Simulation summary

1. ordered Zr0.5Ti0.5N [P4mm], S-on-N substitution (site 3 of 6), substitution level 1/24: DFT (r2SCAN) mean density of states in a window of roughly ±0.4 eV centred on EF 0.407 states/eV per atom
2. Mg2IrZn2 [C2/c], (110) surface, 8.5 Å film: PET-OMAD-S (machine-learned potential) surface energy σ 1.1 J/m²